Calculated properties

amorphous SiO2 with 4.1 OH per nm², reaction O-H* + O-Sn(OMe)3* → (O)2Sn(OMe)2* + MeOH (later ligand exchange; following O-H* + Sn(OMe)4 → O-Sn(OMe)3* + MeOH; the grafted Sn is bonded to one O and one OH of the surface), 1.45 nm² cell / r2SCAN+rVV10 (remark: one patch of a glass that a learned potential made) / top of the slab's occupied states referenced to vacuum after the step once any gaseous product has left -7.22 eV / vacuum-aligned lowest empty level of the slab after reaction and purge of any gaseous product -2.76 eV / difference in surface-normal dipole per cell, reacted surface without any gaseous product minus the step's starting surface (positive towards the vacuum) 0.03 e Å
ferroelectric orthorhombic HfO2, substitutional silicon on the hafnium site complexed with substitutional nitrogen on the oxygen site, q = +3, 3-coordinate O site, point group C1 / PBEsol at r2SCAN's lattice / ⟨d(N–O)⟩ over 2 O neighbors of the defect N 1.456 Å / ⟨d(Si–O)⟩ over 2 O neighbors of the defect Si 1.719 Å